formula & space group & case & method & remark & result & experiment \\
\hline
low quartz (silica) & - & - & DFT (LDA) & - & E_f -3.04 eV/atom & formation enthalpy = -910 kJ/mol (α quartz, 298 K) \\
In2NP & P3m1 & - & MACE-MPA-0 (machine-learned potential) & - & lowest zone-center optical phonon frequency (negative if imaginary) 62.50 cm-1 & - \\
rock-salt NbC & Fm-3m & - & DFT-PBEsol & - & a 4.448 angstrom; ρ 7.918 g cm⁻³; average distance from each atom to its closest neighbor 2.224 angstrom; d_min(C–first shell) 2.224 angstrom; largest C–ligand distance in the first coordination shell 2.224 angstrom & a = 4.477 Å (rock salt), density = 7.6 g/cm³ (rock-salt) \\
TaNi6Al & P63/mmc, #194 & - & DFT-PBE & - & calculated band gap on the k-point mesh, which may exceed the true gap (0 if below 0.1 eV) 0.00 eV & - \\
HfZrGe2Se8 & Pmm2, #25 & P = 7.5 GPa & DFT-PBEsol & - & calculated Eg 0.00 eV & - \\
RhO2 & - & sheet, +2% biaxial strain in its plane & DFT-PBEsol & - & lowest zone-center optical phonon frequency (negative if imaginary) 442.3 cm-1 & - \\
In4O4SeS & P-6m2, #187 & ε_biax = -0.5% in the (0001) plane & PBE0 & - & calculated Eg 0.58 eV & - \\
In4PAs3 & Cmm2, #35 & ε_biax = +1.2% in the (100) plane & DFT-PBE & without LO-TO splitting & top zone-centre optical mode 285 cm-1 & - \\